crystal & symmetry & system & functional & atomic volume [Å3/atom] \\
\hline
Na$_{2}$Mg$_{2}$CS & No. 99 & +0.75% biaxial strain parallel to (001) & SevenNet-l3i5 (machine-learned potential) & 18.3 \\